Calculated properties

Zr₂Hf₂S₄TeSe₃ in P1 | GGA-PBEsol | effective mass of electrons: 1.13 m0